DFT results

ZrNbN₂ (P6̄m2, No. 187), (0001)-plane biaxial strain: +0.5% by r²SCAN -> N(E) within ~0.2 eV of EF 0.402 states/eV per atom, mean magnitude of the group velocity on the Fermi surface 4.100 10⁵ m/s, elastic strain energy 1.103 meV atom⁻¹, average in-plane stress (tensile positive) 3.104 GPa
BaSrHfTiO₆ (P4/nmm, No. 129), (001)-plane biaxial strain: -1.5% by GGA-PBE -> volume per atom 13.4 Å^3/atom